{"formula": "V_O near the SiO2/Si(001) interface", "case": "distance from interface 1 into the amorphous SiO2: 0.5 Å", "xc": "HISS", "remark": "one site in one model; a metastable level in HSE06; the same calculation in HSE06 missed its lab check", "transition level above valence band of Si (+2/+1) [eV]": 0.31}
{"formula": "In-Ga-Zn oxide (amorphous, 2:3:1 metal atomic ratio)", "case": "O atom (bonded to 1 In and 2 Ga; 3.51 Å from the defect) at an O vacancy (charge +2; the missing O was bonded to 4 In; nearest metals In at 2.2 Å, In at 2.4 Å, In at 2.6 Å, Ga at 2.7 Å and In at 2.8 Å)", "xc": "r2SCAN", "remark": "not checked against measurements; a learned potential made the glass; without the cell's charged background, about 0.2 eV higher per unit of positive charge; with the core hole its sign may differ", "initial-state O 1s binding-energy shift (relative to its element's mean in the defect-free film) [eV]": -0.21, "initial-state O 1s binding-energy shift (relative to the same atom without the defect) [eV]": 0.05}
{"formula": "ZnTe (zinc telluride)", "case": "germanium substituting for zinc (Ge(Zn)), charge-state-specific ground-state geometry", "xc": "HSE06", "remark": "not checked against measurements", "transition level above valence band (+2/+1) [eV]": 0.53, "pressure coefficient of the transition level's height above the valence band (+2/+1) [meV/GPa]": -4, "pressure coefficient of the transition level's depth below the conduction band (+2/+1) [meV/GPa]": 114}
{"formula": "a single V adatom on Rh(110)", "xc": "transition-state theory on r²SCAN+rVV10 with PBEsol's prefactor", "remark": "this method missed its lab check on barriers; the adatom is metastable, as it's lower once it enters or rearranges the surface; functionals disagree on its spin; the slab's magnetism may be an artefact", "rate per path of hopping in the easiest direction (25 °C) [s⁻¹]": 2.1e+10, "rate per path of hopping in the easiest direction (100 °C) [s⁻¹]": 4.9e+10}